DFT results

r2SCAN+rVV10 gives cubic copper tantalum telluride (#215) an E_f of -0.29 eV per atom.